Simulation summary

## Rh5B2 [C2/c]
r2SCAN results
unscreened plasma energy of free electrons: 2.80 eV
least unscreened plasma energy over polarisations: 2.57 eV
plasmonic quality −ε1/ε2 at 633 nm: 0.52
sunlight absorbed by an opaque piece: 30 %
daylight through a 10 nm film: 20 %
width of hyperbolic range: 0.00 eV

## PdPt9Cu2 [P4/mmm]
r2SCAN results
unscreened plasma energy of free electrons: 5.61 eV
least unscreened plasma energy over polarisations: 5.16 eV
plasmonic quality −ε1/ε2 at 633 nm: 0.95
sunlight absorbed by an opaque piece: 22 %
daylight through a 10 nm film: 19 %
width of hyperbolic range: 0.00 eV

## LaPd2Al5 [Immm]
r2SCAN results
unscreened plasma energy of free electrons: 5.08 eV
least unscreened plasma energy over polarisations: 4.49 eV
lowest plasmon: 14.00 eV
sunlight absorbed by an opaque piece: 40 %
daylight through a 10 nm film: 18 %
width of hyperbolic range: 0.00 eV

## Y2Pt3GeSi4 [P-4m2]
r2SCAN results
unscreened plasma energy of free electrons: 4.24 eV
least unscreened plasma energy over polarisations: 2.72 eV
lowest plasmon: 17.77 eV
sunlight absorbed by an opaque piece: 43 %
daylight through a 10 nm film: 23 %
width of hyperbolic range: 0.00 eV

## Ag4Au4In [I4/mmm]
r2SCAN results
unscreened plasma energy of free electrons: 7.53 eV
least unscreened plasma energy over polarisations: 7.44 eV
plasmonic quality −ε1/ε2 at 633 nm: 3.2
sunlight absorbed by an opaque piece: 18 %
daylight through a 10 nm film: 46 %
width of hyperbolic range: 0.00 eV

## CaZn [Cmcm]
r2SCAN results
unscreened plasma energy of free electrons: 5.13 eV
least unscreened plasma energy over polarisations: 3.72 eV
lowest plasmon: 10.63 eV
plasmonic quality −ε1/ε2 at 633 nm: 1.5
sunlight absorbed by an opaque piece: 25 %
daylight through a 10 nm film: 48 %

## ZrRhPtCu [Pmmm]
r2SCAN results
unscreened plasma energy of free electrons: 3.02 eV
least unscreened plasma energy over polarisations: 2.91 eV
lowest plasmon: 13.49 eV
sunlight absorbed by an opaque piece: 43 %
daylight through a 10 nm film: 9 %
width of hyperbolic range: 0.00 eV

## CrIrPt2 [P4/mmm]
r2SCAN results
unscreened plasma energy of free electrons: 6.44 eV
least unscreened plasma energy over polarisations: 6.24 eV
plasmonic quality −ε1/ε2 at 633 nm: 0.21
sunlight absorbed by an opaque piece: 31 %
daylight through a 10 nm film: 15 %
width of hyperbolic range: 0.00 eV

## Sc5Pt4Sn [P4/mmm]
r2SCAN results
unscreened plasma energy of free electrons: 5.08 eV
least unscreened plasma energy over polarisations: 2.54 eV
lowest plasmon: 12.32 eV
plasmonic quality −ε1/ε2 at 633 nm: 0.59
sunlight absorbed by an opaque piece: 39 %
daylight through a 10 nm film: 42 %

## Rh4Sb [I4/m]
r2SCAN results
unscreened plasma energy of free electrons: 3.55 eV
least unscreened plasma energy over polarisations: 3.33 eV
lowest plasmon: 22.81 eV
plasmonic quality −ε1/ε2 at 633 nm: 0.56
sunlight absorbed by an opaque piece: 30 %
daylight through a 10 nm film: 16 %

## Mg3Rh4Ga [R-3m]
r2SCAN results
unscreened plasma energy of free electrons: 6.13 eV
lowest plasmon: 16.77 eV
plasmonic quality −ε1/ε2 at 633 nm: 0.27
sunlight absorbed by an opaque piece: 35 %
daylight through a 10 nm film: 33 %
width of hyperbolic range: 0.00 eV

## Zr2AlB2 [Cmmm]
r2SCAN results
unscreened plasma energy of free electrons: 3.76 eV
least unscreened plasma energy over polarisations: 3.17 eV
lowest plasmon: 18.67 eV
sunlight absorbed by an opaque piece: 48 %
daylight through a 10 nm film: 25 %
width of hyperbolic range: 0.00 eV

## La2ZrTiIr2 [Ibam]
r2SCAN results
unscreened plasma energy of free electrons: 3.32 eV
least unscreened plasma energy over polarisations: 3.00 eV
lowest plasmon: 12.44 eV
sunlight absorbed by an opaque piece: 46 %
daylight through a 10 nm film: 30 %
width of hyperbolic range: 0.00 eV

## Hf3Rh2C2 [I4/mmm]
r2SCAN results
unscreened plasma energy of free electrons: 3.53 eV
least unscreened plasma energy over polarisations: 1.01 eV
lowest plasmon: 16.59 eV
sunlight absorbed by an opaque piece: 50 %
daylight through a 10 nm film: 30 %
width of hyperbolic range: 0.31 eV

## Ni2CuSb [Fm-3m]
r2SCAN results
unscreened plasma energy of free electrons: 6.68 eV
sunlight absorbed by an opaque piece: 41 %
daylight through a 10 nm film: 36 %
mean interband ε2 from 800 to 2500 nm: 4.3

## La2ScPd4Sb3 [P-4m2]
r2SCAN results
unscreened plasma energy of free electrons: 2.35 eV
least unscreened plasma energy over polarisations: 1.57 eV
lowest plasmon: 12.88 eV
sunlight absorbed by an opaque piece: 51 %
daylight through a 10 nm film: 32 %
width of hyperbolic range: 0.00 eV